First-principles data

Rb3TeF8 (space group I-42m) by DFT (r2SCAN) -> sizes of spin moments (with spin-orbit coupling, Te) 0.17 μB
Rh2ZnSn2 (space group #127) by DFT (r2SCAN) -> permittivity at 633 nm (ε1) -0.37, permittivity at 633 nm (ε2) 18
Au5GaBi (space group #123) by DFT (r2SCAN) -> colour CIELAB (L*) 87, colour CIELAB (a*) 1, colour CIELAB (b*) 6, colour CIELAB (C*) 6
ZnNi2O3(O2) (space group #12) by r2SCAN+U -> plasma frequency 1.97 eV, rms Fermi velocity 3.75 ×10⁵ m/s, resistivity times mean free path 49.2 ×10⁻¹⁶ Ω m², lowest plasma frequency 0.02 eV, highest plasma frequency 3.22 eV, resistivity times mean free path along best axis 18.6 ×10⁻¹⁶ Ω m²
HfNb2Mo8 (space group #12) by DFT (r2SCAN) -> mean Bader basin volume (Hf) 13.7 Å³, mean Bader basin volume (Nb) 15.0 Å³, mean Bader basin volume (Mo) 17.1 Å³
PrNi2Sb2 (space group P4/nmm) by DFT (r2SCAN) -> density 8.36 g/cm³
CuZnI3 (space group #2) by r2SCAN+rVV10 -> energy of formation -0.4 eV per atom
Ru5Rh4 (space group #139) by DFT (r2SCAN) -> electrons per atom (filled shells, Ru 4d) 7.1, band centre from the Fermi level (filled shells, Ru 4d) -3.16 eV, electrons per atom (filled shells, Rh 4d) 8.1, band centre from the Fermi level (filled shells, Rh 4d) -3.16 eV